Sc3ZnC [No. 74] was studied in r²SCAN, where its ρ_el-ph (T = 300 K, lowest-resistivity direction) equals 137.63 uOhm cm.

Within r²SCAN, Pr2C2H [C2/m] is found to have a calculated density of 5.84 g/cm³, an E_hull (compound itself excluded from the hull) of 11 meV atom⁻¹ and a density of states at the Fermi energy of 0.40 per eV per atom.

Within r2SCAN+U, NaGdCu2F8 [No. 97] is found to have a V/N of 12.5 Å³ per atom.

The (013) surface plane of MnFeGa [No. 62] was studied in r²SCAN, where its electron work function equals 4.32 eV.

Within HSEsol, ordered Mg0.2Hg0.8Te [No. 119] is found to have a calculated minimum direct band gap of 0.46 eV, a calculated electronic band gap E_g with SOC included of 0.17 eV, a calculated density of 7.21 g/cm³ and an E_hull (compound itself excluded from the hull) of 5 meV atom⁻¹.

Within r2SCAN+rVV10, rock-salt MgSe [No. 225] is found to have a largest eigenvalue of κ_lat (r2SCAN, phonon BTE, T = 300 K) of 12.14 W/(m K).

Li2Mn3(BO3)3 [No. 1] was studied in r2SCAN+U, where its calculated density equals 3.39 g/cm³ and its E_hull (compound itself excluded from the hull) equals 57 meV atom⁻¹.

Within PBE0, Ba2LaCu2NbO8 [No. 140] is found to have a V/N of 13.5 Å³ per atom.

D019 YAl3 [P63/mmc] was studied in PBEsol, where its ρ_el-ph (T = 300 K, lowest-resistivity direction) equals 11.85 uOhm cm, its resistivity anisotropy ρ_max/ρ_min equals 2.06, its phonon-limited electrical resistivity at 77 K from the Ziman formula equals 2.12 uOhm cm, its phonon-limited TCR at room temperature equals 0.387 % per K, its τ_Drude(300 K) equals 14.1 fs and its PBEsol plasma energy equals 4.38 eV.

Within Boltzmann equation in r2SCAN+U, with Cu's mass set to 16, delafossite CuFeO2 [R-3m] (temperature: 300, mass of: Cu, mass: 16.0) is found to have a mean relative phonon linewidth at room temperature (BTE, r2SCAN+U, one element's mass changed) of 1.77 %, a κ_C/(κ_P + κ_C) at room temperature (phonon BTE, r2SCAN+U, mass substitution on one element) of 1.01 %, a proportion of heat-carrying phonon scattering caused by 4-phonon interactions at room temperature (Peierls-Boltzmann equation, r2SCAN with a Hubbard U correction, one element assigned a different mass) of 13.9 % and a phonon mean free path at 50% cumulative lattice thermal conductivity at room temperature (BTE, r2SCAN+U, one element's mass changed) of 117.1 nm.

NiMnO2F2 [No. 65] was studied in HSE06, where its HSE06 maximum zone-center phonon frequency without the non-analytical term correction equals 742 cm-1, its HSE06 I_IR of the most intense line equals 1805 km/mol per formula unit, its HSE06 total integrated infrared absorption intensity per unit volume equals 77.59 km/mol per Å³, its relative contribution of the most intense peak to the total infrared intensity at the HSE06 level equals 38 % and its HSE06 frequency of the most intense IR mode equals 433 cm-1.

Within r²SCAN, HfNb3C4 [Cmmm] is found to have an a* minus b* in the CIE L*a*b* colour space of 2.2.